Simulation summary

With G0W0@r2SCAN + r2SCAN+rVV10 relaxation energies, we obtain for a ruthenium-on-molybdenum substitution in molybdenite (MoS₂) (P6₃/mmc) (remark: less sure for a partly filled d or f shell; not converged with the cell's size; not checked against measurements) a (1+/0) charge transition level above the VBM of 0.48 eV.

With hybrid DFT (HSE06), we obtain for a tungsten-on-zirconium substitution in ordered Hf₀.₅Zr₀.₅O₂ (Cmmm) (remark: spin-orbit coupling matters here, and is left out; less sure for a partly filled d or f shell; the host's gap may be too narrow) a (2+/1+) charge transition level above the VBM of 3.02 eV, a (2+/1+) charge transition level below the CBM of 2.30 eV, a (1+/0) charge transition level above the VBM of 3.63 eV, a (1+/0) charge transition level below the CBM of 1.69 eV, a (0/1-) charge transition level above the VBM of 4.16 eV and a (0/1-) charge transition level below the CBM of 1.16 eV.

Calculations on Ru on Al's site in wurtzite AlN (P63mc) (in its lowest form at each charge) with hybrid DFT (HSE06) (remark: the spin is unsure; not checked against measurements) yield a (0/1-) charge transition level above the VBM of 3.48 eV, a rate of change with pressure of E_T − E_V for the (0/-1) level of 13 meV/GPa and a rate of change with pressure of E_C − E_T for the (0/-1) level of 30 meV/GPa.

With dielectric-dependent range-separated hybrid r2SCAN, we obtain for free-standing 1T-PtSe₂ monolayer with N at the Se site (remark: such values missed their lab check) a (0/1-) charge transition level above the VBM of 2.11 eV, a (0/1-) charge transition level below the CBM of 0.36 eV and a charge-state transition energy E(0/-1) on the absolute vacuum scale of -4.33 eV.

With hybrid DFT (HSE06), we obtain for the indium–vacancy pair in Si (total magnetic moment 1 μB for q = 0 and 2 μB for q = -1) (remark: it has rearranged away from the named sites; the spin is unsure) a (0/1-) charge transition level above the VBM of 0.59 eV and a (0/1-) charge transition level below the CBM of 0.55 eV.

With dielectric-dependent range-separated hybrid r2SCAN, we obtain for an adatom of Ti on the Se face of free-standing Janus 2H-WSSe monolayer (remark: the same atoms are lower as another defect; such values missed their lab check) a (1+/0) charge transition level above the VBM of 1.48 eV, a (1+/0) charge transition level below the CBM of 1.29 eV and a charge-state transition energy E(+1/0) on the absolute vacuum scale of -4.64 eV.

Calculations on a vacancy of As in zinc-blende GaAs (F-43m) (in its lowest form at each charge) with DD-r2SCAN yield a (3+/1+) charge transition level above the VBM of 0.02 eV, a rate of change with pressure of E_T − E_V for the (+3/+1) level of -100 meV/GPa and a rate of change with pressure of E_C − E_T for the (+3/+1) level of 214 meV/GPa.

Calculations on an arsenic-on-oxygen substitution in monoclinic HfO₂ (3-fold Hf-coordinated O site, mean distance 2.08 Å, total magnetic moment 0 μB for q = +7 and 1 μB for q = +6) with DD-r2SCAN (remark: it has rearranged away from the named sites; one charge is never the lowest (negative U); an unsure charge correction) yield a (7+/6+) charge transition level above the VBM of 2.57 eV and a (7+/6+) charge transition level below the CBM of 4.01 eV.

With r2SCAN with HSE06 band edges, we obtain for a nitrogen-on-oxygen substitution in anatase O₂Ti (remark: the host's gap is unsure; this method missed its lab check) a (4+/1-) charge transition level above the VBM of 1.85 eV and a (4+/1-) charge transition level below the CBM of 1.78 eV.

Calculations on interstitial C in HfSiO4 (I41/amd) with hybrid DFT (HSE06) (remark: a lower state may be missing; the host's gap may be too narrow; this method missed its lab check) yield a (4+/2+) charge transition level above the VBM of 3.13 eV, a (4+/2+) charge transition level below the CBM of 4.08 eV, a (2+/0) charge transition level above the VBM of 3.51 eV, a (2+/0) charge transition level below the CBM of 3.70 eV, a (0/1-) charge transition level above the VBM of 4.21 eV and a (0/1-) charge transition level below the CBM of 3.00 eV.

With hybrid DFT (HSE06), we obtain for a nitrogen interstitial in Dy₂O₃ (Ia3̄) (remark: a lower state may be missing; the guest may have taken a host atom's site; the host's gap may be too narrow; this method missed its lab check; 4f levels left out) a (1-/3-) charge transition level above the VBM of 3.55 eV and a (1-/3-) charge transition level below the CBM of 1.92 eV.

Calculations on a gold-on-gallium substitution in β-Ga₂O₃ (minimum-energy configuration at every charge state) with DD-r2SCAN (remark: not checked against measurements) yield a (2+/1+) charge transition level above the VBM of 1.96 eV, a rate of change with pressure of E_T − E_V for the (+2/+1) level of 11 meV/GPa and a rate of change with pressure of E_C − E_T for the (+2/+1) level of 34 meV/GPa.

Calculations on Be on Y's site in cubic Y2O3 (Ia-3) (on the 8a site with 6 O neighbours at a mean 2.28 Å) with r2SCAN with HSE06 band edges (remark: the host's gap may be too narrow; the carriers probably lie mostly on the host's atoms; this method missed its lab check) yield a (3+/2+) charge transition level above the VBM of 0.73 eV and a (3+/2+) charge transition level below the CBM of 4.93 eV.

With HISS, we obtain for interstitial Ag in 4H-SiC (P63mc) (net spin 1 μB at charge +2 and 0 μB at charge +1, in a metastable form at charge +1) (remark: this method missed its lab check) a (2+/1+) charge transition level above the VBM of 0.83 eV and a (2+/1+) charge transition level below the CBM of 2.85 eV.

With hybrid DFT (HSE06), we obtain for a vacancy of Te in free-standing monolayer 2H-MoTe2 (remark: the defect holds the carrier little better than the perfect sheet does; such values missed their lab check) a (1-/2-) charge transition level above the VBM of 1.87 eV, a (1-/2-) charge transition level below the CBM of -0.30 eV and a charge-state transition energy E(-1/-2) on the absolute vacuum scale of -3.34 eV.

Calculations on a tungsten-on-gallium substitution in GaInO₄Zn (R3m) with DD-RSH-CAM (remark: spin-orbit coupling matters here, and is left out; less sure for a partly filled d or f shell; the host's gap may be too wide) yield a (3+/2+) charge transition level above the VBM of 2.96 eV, a (3+/2+) charge transition level below the CBM of 1.50 eV, a (2+/1+) charge transition level above the VBM of 3.82 eV and a (2+/1+) charge transition level below the CBM of 0.65 eV.

Calculations on a phosphorus-on-silicon substitution in α-N₄Si₃ (6c site, 4-fold coordinated by nitrogen, average site–N distance 1.73 Å) with r2SCAN with HSE06 band edges (remark: the host's gap may be too narrow; this method missed its lab check) yield a (1+/1-) charge transition level above the VBM of 4.34 eV and a (1+/1-) charge transition level below the CBM of 1.79 eV.

With hybrid DFT (HSE06), we obtain for a silicon-on-aluminum substitution in ordered Sc₀.₁₂₅Al₀.₈₇₅N (Cm) (ordered alloy, Wyckoff position 4b, coordinated by 4 N at an average distance of 1.89 Å) (remark: a lower state may be missing; a charge may not be stable; the host's gap may be too narrow; this method missed its lab check) a (1+/0) charge transition level above the VBM of 5.16 eV, a (1+/0) charge transition level below the CBM of 0.22 eV, a (0/1-) charge transition level above the VBM of 5.24 eV and a (0/1-) charge transition level below the CBM of 0.14 eV.

With r2SCAN with HSE06 band edges, we obtain for a nitrogen interstitial in rutile GeO₂ (remark: a lower state may be missing; the host's gap may be too narrow) a (1+/0) charge transition level above the VBM of 1.70 eV, a (1+/0) charge transition level below the CBM of 2.05 eV, a (0/1-) charge transition level above the VBM of 3.05 eV and a (0/1-) charge transition level below the CBM of 0.71 eV.

Calculations on a nickel-on-silicon substitution in zinc-blende Si₀.₅Ge₀.₅ (F4̄3m) (ordered alloy, total magnetic moment 2 μB for q = 0 and 1 μB for q = -1) with DFT (r2SCAN) (remark: the same atoms are lower as another defect; the spin is unsure; this method missed its lab check) yield a (0/1-) charge transition level above the VBM of 0.37 eV and a (0/1-) charge transition level below the CBM of 0.41 eV.

With DD-r2SCAN, we obtain for a lithium-on-gallium substitution in GaN (minimum-energy configuration at every charge state) (remark: not checked against measurements) a (1-/2-) charge transition level above the VBM of 1.46 eV, a rate of change with pressure of E_T − E_V for the (-1/-2) level of -5 meV/GPa and a rate of change with pressure of E_C − E_T for the (-1/-2) level of 42 meV/GPa.

With HISS, we obtain for a rhodium-on-zirconium substitution in monoclinic O₂Zr (total magnetic moment 1 μB for q = 0 and 0 μB for q = -1) (remark: this method missed its lab check) a (0/1-) charge transition level above the VBM of 2.14 eV and a (0/1-) charge transition level below the CBM of 4.00 eV.

Calculations on a gallium-on-titanium substitution in tetragonal perovskite BaO₃Ti with DD-RSH-CAM (remark: the perfect host is probably unstable at 0 K; this method missed its lab check) yield a (1+/1-) charge transition level above the VBM of 0.99 eV and a (1+/1-) charge transition level below the CBM of 3.36 eV.

Calculations on an additional aluminum atom in the amorphous AlN matrix (cell average, taking the minimum-energy configuration from each cell) with DD-PBE0 on r2SCAN geometries (remark: not checked against measurements; a learned potential made the glass; an electronic state is unsure; a charge between them is left out, as it didn't stay on the guest) yield a (3+/1+) charge transition level above the VBM of 2.21 eV.

Calculations on K on W's site in 2H-WS2 (P63/mmc) with G0W0@r2SCAN + r2SCAN+rVV10 relaxation energies (remark: not converged with the cell's size; a charge may not be stable; a lower state may be missing; a doubtful quasiparticle; not checked against measurements) yield a (2-/3-) charge transition level above the VBM of 1.68 eV.

Calculations on a boron interstitial in bixbyite O₃Sc₂ with hybrid DFT (HSE06) (remark: a lower state may be missing; the host's gap may be too narrow; this method missed its lab check) yield a (3+/1+) charge transition level above the VBM of 4.32 eV and a (3+/1+) charge transition level below the CBM of 1.39 eV.

Calculations on a nitrogen interstitial in MgO with DD-RSH-CAM (remark: a lower state may be missing; the carriers may be the host's own; a charge may not be stable; the host's gap may be too wide; this method missed its lab check) yield a (3+/1+) charge transition level above the VBM of 2.01 eV and a (3+/1+) charge transition level below the CBM of 6.52 eV.

With r2SCAN with HSE06 band edges, we obtain for a silicon-on-oxygen substitution in hexagonal La₂O₃ (P3̄m1) (2d site, first shell 4 × La + 3 × O, average neighbour distance 2.60 Å) (remark: r2SCAN misplaces the host's 4f levels; the host's gap may be too narrow) a (4+/0) charge transition level above the VBM of 3.74 eV, a (4+/0) charge transition level below the CBM of 1.54 eV, a (0/2-) charge transition level above the VBM of 3.96 eV and a (0/2-) charge transition level below the CBM of 1.32 eV.

Calculations on an arsenic interstitial in tetragonal perovskite O₃PbTi with hybrid DFT (HSE06) (remark: a lower state may be missing; an unsure finite-size correction; the host's gap is unsure; this method missed its lab check) yield a (5+/3+) charge transition level above the VBM of 0.87 eV and a (5+/3+) charge transition level below the CBM of 2.28 eV.

Calculations on a silicon-on-nitrogen substitution in c-BN with DD-RSH-CAM (remark: this method missed its lab check) yield a (0/1-) charge transition level above the VBM of 3.27 eV and a (0/1-) charge transition level below the CBM of 3.28 eV.

With hybrid DFT (HSE06), we obtain for La on Ti's site in cubic SrTiO3 (Pm-3m) (remark: less sure for a partly filled d or f shell; the host's gap is unsure; not checked against measurements) a (1+/1-) charge transition level above the VBM of 0.96 eV and a (1+/1-) charge transition level below the CBM of 2.37 eV.

Calculations on interstitial K in rutile SnO2 (P42/mnm) with r2SCAN with HSE06 band edges + a hydrogenic model with r2SCAN's band mass (remark: a lower state may be missing; the host's gap may be too narrow) yield a (1+/0) charge transition level above the VBM of 2.83 eV and a (1+/0) charge transition level below the CBM of 0.02 eV.